Computed values

Task: estimate the ωB97M-V//ωB97X-D3(BJ) result for the gas-phase dissociative ionization e⁻ + Ru(PhEt)(chd) → Ru(PhEt) + chd⁺ + 2 e⁻ (PhEt: ethylbenzene, chd: 1,3-cyclohexadiene) (remark: not checked against measurements; the double hybrid and the other functionals disagree).
Answer: thermochemical threshold energy at 0 K 11.40 eV